Calculated properties

monoclinic GaFe<sub>2</sub>P (P2<sub>1</sub>) | PET-OMat-S (machine-learned potential) | lowest optical phonon frequency at Γ (imaginary shown as negative): 138.3 cm-1
cubic BiMg<sub>3</sub> (Pm-3m) | DFT-PBEsol | bulk modulus B<sub>0</sub>: 43 GPa
Sb3As5O12 (P1) | DFT (LDA) | ΔH<sub>f</sub>: -1.27 eV/atom
trigonal ordered MgS<sub>0.25</sub>Se<sub>0.25</sub>Te<sub>0.5</sub> (P3m1) | DFT-PBEsol | hole effective mass (harmonic mean over directions): 0.505 m_e